Calculated properties

Formula  Space group  Case  Functional  Remark  Result
K₂ScRuO₆  Fm3̄m, #225  rubidium atom occupying a potassium lattice site, 1 in 8  TPSS  -  density of states within about 0.4 eV of the Fermi level 0.406 states/eV per atom
MnFe2Al  I4/mmm  Au substitutional on Fe (Au_{Fe}), 1 in 16  DFT-LDA  doubtful: the moment doesn't fit the electron count, so bands are partly filled on this k-mesh  calculated gap between filled and empty levels 0.000 eV
MnAu2Sn6  Immm  (001) surface, 7.1 Å film  hybrid DFT (HSE06)  -  density of states within about 0.2 eV of the Fermi level 0.460 states/eV per atom; spin polarisation near the Fermi level -23.28 %; largest spin moment on one atom 3.873 μB
Pd3Rh4PtAg4  Cm  -  hybrid DFT (HSE06)  -  density of states within about 0.4 eV of the Fermi level 0.766 states/eV per atom; energy of mixing from RhPtAg and PdRhAg in the P2/m structure -5.661 meV/atom
SrYGa4  I-4m2  (100) surface plane, 6.3 Å film  DFT (r2SCAN)  -  density of states within about 0.2 eV of the Fermi level 0.719 states/eV per atom
Pd9AuSn2  P4/mmm  neutral Sn-on-Pd antisite (site 1 of 4), 24-atom cell, from the pure elements  PET-MAD-S 1.6 (machine-learned potential)  -  formation energy -1.30 eV
Cr3N2  R-3c  (0001) surface plane, 9.4 Å film  OFR2  doubtful: it includes the strain energy of another functional's geometry  surface energy 2.27 J/m2
La2Zn3Al6  P-62m  -  DFT (PBEsol)  -  density of states within about 0.4 eV of the Fermi level 0.324 states/eV per atom; shear modulus (Hill average) 61.97 GPa; Young's modulus (Hill average) 147.2 GPa; elastic constant C11 170.7 GPa; elastic constant C12 38.99 GPa; elastic constant C13 34.18 GPa
SrCuAl2  R-3m  Eu substitutional on Sr (Eu_{Sr}), 1 in 8  DFT (r2SCAN)  -  density of states within about 0.4 eV of the Fermi level 0.555 states/eV per atom; spin polarisation near the Fermi level 14.26 %; net spin moment of the cell 11.55 μB; largest spin moment on one atom 7.086 μB
anti-CdCl2-type Cs2O  -  (11-20) surface plane, 12.4 Å film  DFT-LDA  -  ionization energy 2.48 eV
SrPtPd2As  C2/m  Ca substitutional on Sr (Ca_{Sr}), 1 in 6  DFT (r2SCAN)  -  lattice constant a 8.368 Å; lattice constant b 8.368 Å; lattice constant c 5.546 Å; mean distance from the doped site to its 16 nearest neighbours 3.310 Å; change in volume per atom -0.847 %
Ba3Au4In2  C2/m  -  DFT (r2SCAN)  -  formation energy -0.73 eV/atom